Simulation summary

Ta4NbC4 in No. 87, neutral Nb vacancy (V_Nb), μ_Nb at the Nb-rich limit; r²SCAN; defect formation energy 2.9 eV